Computed values

Q: What does SevenNet-0 (machine-learned potential) give for Nb2Al [P63/mmc]?
A: The E_form is -0.24 eV per atom.

Q: What does PET-OMat-S (machine-learned potential) give for ordered In0.5Ga0.5Se [P3m1] (remark: doubtful: it includes the strain energy of another functional's geometry)?
A: The E_form is -0.52 eV per atom.

Q: What does DFT (LDA) give for PdTaNbS6 [Cm] (remark: doubtful: it includes the strain energy of another functional's geometry)?
A: The E_form is -1.01 eV per atom.

Q: What does PET-OMat-S (machine-learned potential) give for WGe2 [I4/mmm]?
A: The E_form is 0.07 eV per atom.

Task: estimate the rVV10 result for Sn2MgGeO4 [Pm].
Answer: E_form -1.63 eV per atom

Q: What does SevenNet-l3i5 (machine-learned potential) give for YIn2N3 [Immm]?
A: The E_form is -0.41 eV per atom.

Task: estimate the MACE-MPA-0 (machine-learned potential) result for In3GaPSb3 [Amm2].
Answer: E_form -0.10 eV per atom

Task: estimate the SevenNet-l3i5 (machine-learned potential) result for Zr2Pb2Se5S [Pm] (remark: doubtful: it includes the strain energy of another functional's geometry).
Answer: E_form -0.93 eV per atom

Q: What does DFT-PBEsol give for Y2Sc5N7 [R-3m]?
A: The E_form is -1.99 eV per atom.

Task: estimate the DFT-PBE result for a sheet of TiSnSSe3 [Pm] (1 layer) (remark: doubtful: it includes the strain energy of another functional's geometry).
Answer: E_form -0.71 eV per atom

Task: estimate the DFT-PBEsol result for ScHf5 [P-62m].
Answer: E_form -0.01 eV per atom

Q: What does DFT-PBEsol give for GaAlP2 [Pmc21]?
A: The E_form is -0.48 eV per atom.

Q: What does MACE-MPA-0 (machine-learned potential) give for PbSnSi6 [R3m]?
A: The E_form is 0.21 eV per atom.

Task: estimate the PBE+D3(BJ) result for an isolated sheet of ordered GaSe0.5S0.5 [R3m] (1 layer).
Answer: E_form -0.58 eV per atom

Q: What does DFT-PBE give for HgKRbO2 [Cmcm] (remark: doubtful: it includes the strain energy of another functional's geometry)?
A: The E_form is -1.03 eV per atom.

Task: estimate the DFT-PBEsol result for Al2ZnO4 spinel.
Answer: E_form -2.70 eV per atom
In the lab, Al2ZnO4 (Fd-3m) shows a formation enthalpy of -2071 kJ/mol, or -3.0668 eV/atom (298 K).

Q: What does DFT (LDA) give for Zn2Cd4Te3S3 [C2]?
A: The E_form is -0.47 eV per atom.

Task: estimate the MACE-MPA-0+D3(BJ) (machine-learned potential) result for Ag2Nb4O11 [R3c].
Answer: E_form -2.26 eV per atom

Q: What does PET-OMat-S (machine-learned potential) give for AlGa3As3Sb [Pmm2]?
A: The E_form is -0.30 eV per atom.

Task: estimate the DFT (LDA) result for BiSb3S6 [Cm] (remark: doubtful: it includes the strain energy of another functional's geometry).
Answer: E_form -0.33 eV per atom

Task: estimate the DFT-PBEsol result for Al18Ta4WTi [Cmmm].
Answer: E_form -0.31 eV per atom

Q: What does PET-OMAD-S (machine-learned potential) give for a sheet of MoTe2 [P21/m] (1 layer) (remark: doubtful: it includes the strain energy of another functional's geometry)?
A: The E_form is -0.21 eV per atom.

Task: estimate the DFT-PBEsol result for GaAlSb2 [R3m].
Answer: E_form -0.13 eV per atom

Q: What does DFT-PBEsol give for pyrite-type PtP2 [Pa-3]?
A: The E_form is -0.79 eV per atom.